First-principles data

P–Pb pair (neutral atoms, isolated), energies in the center-of-mass system, collision at zero impact parameter, lowest state found by scalar-relativistic Hartree-Fock (remark: not checked against measurements; lacks spin-orbit coupling, which matters here) -> turning-point distance for a collision energy of 1 eV 2.046 Å, turning-point distance for a collision energy of 3 eV 1.901 Å, turning-point distance for a collision energy of 10 eV 1.653 Å, turning-point distance for a collision energy of 30 eV 1.396 Å, turning-point distance for a collision energy of 100 eV 1.095 Å
Ne–Se pair (neutral atoms, isolated), energies in the center-of-mass system, collision at zero impact parameter, lowest state found by scalar-relativistic CCSD(T) (remark: not checked against measurements) -> turning-point distance for a collision energy of 1 eV 2.156 Å, turning-point distance for a collision energy of 3 eV 1.747 Å, turning-point distance for a collision energy of 10 eV 1.372 Å, turning-point distance for a collision energy of 30 eV 1.115 Å, turning-point distance for a collision energy of 100 eV 0.870 Å, turning-point distance for a collision energy of 300 eV 0.660 Å
Zn–Re pair (neutral atoms, isolated), energies in the center-of-mass system, collision at zero impact parameter, lowest state found by scalar-relativistic PBE0 (remark: not checked against measurements) -> turning-point distance for a collision energy of 300 eV 0.875 Å, turning-point distance for a collision energy of 1000 eV 0.657 Å, turning-point distance for a collision energy of 3000 eV 0.4825 Å
Zn–Ag pair (neutral atoms, isolated), energies in the center-of-mass system, collision at zero impact parameter, lowest state found by scalar-relativistic Hartree-Fock (remark: not checked against measurements) -> turning-point distance for a collision energy of 1000 eV 0.619 Å, turning-point distance for a collision energy of 3000 eV 0.4487 Å